Computed values

La<sub>6</sub>Al<sub>2</sub>NO (#225)
functional: PET-OMAD-S (machine-learned potential)
Hill shear modulus: 27.18 GPa
Hill Young's modulus E<sub>H</sub>: 71.48 GPa
single-crystal elastic constant C11: 121.9 GPa
single-crystal elastic constant C12: 35.73 GPa
single-crystal elastic constant C44: 19.79 GPa
polycrystalline Poisson's ratio ν (Hill average): 0.315

Lu<sub>6</sub>TeS<sub>12</sub> (#148)
functional: PET-OMat-S (machine-learned potential)
Hill shear modulus: 13.88 GPa
Hill Young's modulus E<sub>H</sub>: 38.98 GPa
single-crystal elastic constant C11: 98.17 GPa
single-crystal elastic constant C12: 64.28 GPa
single-crystal elastic constant C13: 50.23 GPa
single-crystal elastic constant C33: 87.84 GPa

Hf<sub>2</sub>ZrCo<sub>3</sub>Ni<sub>3</sub>Ga<sub>3</sub> (#44)
functional: PET-OMat-S (machine-learned potential)
Hill shear modulus: 39.44 GPa
Hill Young's modulus E<sub>H</sub>: 109.1 GPa
ω<sub>max</sub>(Γ) of the simulation cell: 228.3 cm^-1
ΔH<sub>mix</sub> relative to HfCoNiGa (F-43m) and ZrCoNiGa (F-43m): 0.543 meV per atom
polycrystalline Poisson's ratio ν (Hill average): 0.383
longitudinal sound speed in the polycrystalline material: 4.556 km/s

Cs2MgPbSe4 (I-42m)
functional: PET-OMAD-S (machine-learned potential)
Hill shear modulus: 11.21 GPa
Hill Young's modulus E<sub>H</sub>: 28.21 GPa
single-crystal elastic constant C11: 36.34 GPa
single-crystal elastic constant C12: 7.81 GPa
single-crystal elastic constant C13: 7.15 GPa
single-crystal elastic constant C33: 62.84 GPa